First-principles data

PW91 run on nickel zinc sulfide NiZnS₂ [C2/m] (remark: without LO-TO splitting) finished: ω_max(Γ) = 352 cm^-1
DFT (LDA) run on Ca-Mg-Bi compound CaMg₂Bi₂ [P3̄m1], +3% uniaxial strain along [0001], other dimensions held (remark: without LO-TO splitting) finished: ω_max(Γ) = 233 cm^-1